Simulation summary

[r²SCAN+rVV10] a free-standing (001) film of 6 cation layers cut from monoclinic (P21/c) Hf0.5Zr0.5O2, Hf and Zr in alternate planes, with 4 H2O taken up on each face per 27 Å² cell (remark: not checked against measurements; some molecules are loosely bound and turn easily; sensitive to the arrangement of H; the k-mesh can miss a band edge): electron affinity (from the bulk band edge, face with the lower vacuum level) = 2.37 eV